Simulation summary

N_O defect near the interface of SiO2 with the polar faces of Al0.25Ga0.75N, 1.2 Å into amorphous SiO2 from interface 2 (N face, (000-1), of Al0.25Ga0.75N), site bonded to 2 Si; TASK (remark: one site in one model; includes a wider rearrangement of the stack; not converged with the cell's size; the same calculation in HSE06 missed its lab check); effective correlation energy U_eff at charge state +2 1.02 eV; effective correlation energy U_eff at charge state +1 2.00 eV; effective correlation energy U_eff at charge state 0 -0.81 eV
C on Si's site near the interface of nitrided SiO2 on the polar faces of 4H-SiC, 0.9 Å into the amorphous SiO2 from interface 2, the C face, (000-1), of 4H-SiC against nitrided SiO2, at a site bonded to 1 C + 3 O; r²SCAN (remark: one site in one model; includes a wider rearrangement of the stack; not converged with the cell's size; its depth differs with its charge; the same calculation in HSE06 missed its lab check); effective correlation energy U_eff at charge state +1 -0.30 eV
interstitial Si near the interface of HfO2/SiO2 on Si(001), 1.3 Å into the amorphous HfO2 from interface 2, the first interface of SiO2 with HfO2, bonded to 1 Hf + 3 O at charge +2, bonded to 3 O + 1 Si at charge 0; HSE06 (remark: one site in one model; includes a wider rearrangement of the stack; its depth differs with its charge; this method missed its lab check); effective correlation energy U_eff at charge state +1 0.20 eV
a Ga vacancy near the interface of Al2O3 on As-terminated In0.5Ga0.5As(001), 5.4 Å into the In0.5Ga0.5As from interface 1, the upper As-terminated (001) face of In0.5Ga0.5As against Al2O3, at a site bonded to 4 As; r²SCAN (remark: one site in one model; the defect moves or rebonds away from this site; the same calculation in HSE06 missed its lab check); effective correlation energy U_eff at charge state +2 -0.37 eV
H interstitial near the HfO2/GaAs(110) interface, 0.2 Å into the GaAs from interface 2, the lower (110) face of GaAs against HfO2, bonded to 1 O at charge +1, bonded to 2 Hf at charge -1; r²SCAN (remark: one site in one model; its depth differs with its charge; the same calculation in HSE06 missed its lab check); effective correlation energy U_eff at charge state 0 -1.50 eV
O-site N dopant in amorphous InGaZnO (In/Ga/Zn = 1/4/1), site: O, original bonds: O–Ga 1.85 Å, O–Ga 1.91 Å, O–Ga 2.01 Å; r²SCAN (remark: a learned potential made the glass; not checked against measurements, and a related check on crystals missed; a single hole may be bound too weakly; one site in one model; includes a lasting rearrangement of the glass); correlation energy U including structural relaxation -0.35 eV
near-interfacial O_i defect in the a-HfO2/single-layer MoS2 heterostructure, 0.2 Å into the monolayer MoS2 from interface 2, bonded to 1 Hf + 1 S at charge 0, bonded to 1 H + 2 Hf at charge -2; r2SCAN+rVV10 (remark: one site in one model; the defect moves or rebonds away from this site; its depth differs with its charge; the same calculation in HSE06 missed its lab check); effective correlation energy U_eff at charge state -1 -0.73 eV
interstitial H near the interface of SiO2 on relaxed Si0.25Ge0.75(001), 0.4 Å into Si0.25Ge0.75 from interface 1, Si coordination 2 (charge +1) and 1 (charge -1); r²SCAN (remark: one site in one model; its rebonding leaves an atom further out short of a bond; the same calculation in HSE06 missed its lab check); effective correlation energy U_eff at charge state 0 -0.45 eV
an O vacancy near the interface of amorphous ZrO2 on amorphous Al2O3, 1.9 Å into the amorphous Al2O3 from interface 1, at a site bonded to 3 Al; HSE06 (remark: one site in one model; includes a wider rearrangement of the stack; not converged with the cell's size; a lower structure may be missing; this method missed its lab check); effective correlation energy U_eff at charge state +1 -3.04 eV
zinc on the hafnium site near the interface of a-HfO2 on a-InGa3Zn2O8, 2.5 Å from interface 2 in a-HfO2, coordinated by 6 O; TASK (remark: one site in one model; includes a wider rearrangement of the stack; involves a charge at which the stack's own anions bond to each other; not converged with the cell's size; the same calculation in HSE06 missed its lab check); effective correlation energy U_eff at charge state +1 -1.01 eV; effective correlation energy U_eff at charge state 0 1.39 eV; effective correlation energy U_eff at charge state -1 -0.75 eV
C interstitial near the Al2O3/4H-SiC(0001) interface, interface 2, 4H-SiC (000-1) (C face)/amorphous Al2O3, d = 4.4 Å into the Al2O3, in the +2 charge state bonded to 1 Al + 2 O, in the -2 charge state to 3 Al + 1 O; r²SCAN (remark: one site in one model; includes a wider rearrangement of the stack; the defect moves or rebonds away from this site; the same calculation in HSE06 missed its lab check); effective correlation energy U_eff at charge state -1 0.66 eV
In_As point defect near the HfO2/In-terminated InAs(001) heterointerface, 1.1 Å into the InAs from interface 2, the lower cation-terminated (001) face of InAs against HfO2, at a site bonded to 4 In; r²SCAN (remark: one site in one model; includes a wider rearrangement of the stack; not converged with the cell's size; its depth differs with its charge; the same calculation in HSE06 missed its lab check); effective correlation energy U_eff at charge state +2 0.76 eV; effective correlation energy U_eff at charge state +1 -0.53 eV